Calculated properties

Calculations on Sc2V4Al3C3 (C2/c, #15) with DFT (r2SCAN) yield a net magnetic moment μ of 0.1 μ_B/atom.

Calculations on Sc5AgIn4 (P4/mmm, #123) with DFT (r2SCAN) yield a net magnetic moment μ of 0.0 μ_B/atom.

Calculations on Ag2NiPO4 (Pmn21, #31) with r²SCAN+U yield a net magnetic moment μ of 0.0 μ_B/atom.

Calculations on Na3GdI2Br4 (C2, #5) with r²SCAN+rVV10 yield a net magnetic moment μ of 0.7 μ_B/atom.